Calculated properties

chalcopyrite LiInS2 in I-42d
functional: TM
theoretical band gap: 2.43 eV
experiment: LiInS2 (Pna21): band gap = 3.59 eV (298 K)

CuAlSTe in Cc, #9, (001)-plane biaxial strain: +2%
functional: GW (G0W0 from r²SCAN)
theoretical band gap: 2.12 eV